{"formula": "Ca8Si11", "sg": "Imm2", "xc": "r²SCAN", "ΔHf [eV/atom]": -0.49}
{"formula": "Pu2C3-type dithorium tricarbide", "xc": "r²SCAN", "number of 6d electrons per thorium atom in filled states": 2.3, "thorium 6d band centre (filled states only, Fermi level at zero) [eV]": -3.14, "number of 5f electrons per thorium atom in filled states": 0.6, "thorium 5f band centre (filled states only, Fermi level at zero) [eV]": -1.78, "number of 2p electrons per carbon atom in filled states": 3.0, "carbon 2p band centre (filled states only, Fermi level at zero) [eV]": -3.93}
{"formula": "Rb2PdI2Br4", "sg": "I4/mmm", "xc": "r2SCAN+rVV10 shifted to the HSE06 gap", "ordinary index no at 589 nm (E ⊥ c)": 2.63, "refractive index at 589 nm for light polarized along c": 1.54}
{"formula": "Ag2HgGeTe4", "sg": "I-4", "xc": "r2SCAN+rVV10", "VB1–VB2 splitting [eV]": 0.00}
{"formula": "Ba6GaSi2", "sg": "Immm", "xc": "r²SCAN", "net magnetization [μ_B/atom]": 0.00}
{"formula": "Pt2IrS6", "sg": "C2/m", "xc": "r2SCAN+rVV10", "cell volume per atom [Å3/atom]": 19.2}
{"formula": "YZrW4", "sg": "F-43m", "xc": "r²SCAN", "ε2 at 0.5 eV excluding the intraband (Drude) term": 92, "ε2 at 0.75 eV excluding the intraband (Drude) term": 54, "ε2 at 1 eV excluding the intraband (Drude) term": 40, "ε2 at 1.25 eV excluding the intraband (Drude) term": 29, "ε2 at 1.5 eV excluding the intraband (Drude) term": 26, "ε2 at 2 eV excluding the intraband (Drude) term": 34}
{"formula": "LiSrGa", "sg": "I4/mmm", "xc": "r²SCAN", "CIE 1976 lightness": 78, "CIELAB red-green coordinate a*": 0.00, "CIE b*": -1, "C* (CIELAB color)": 1}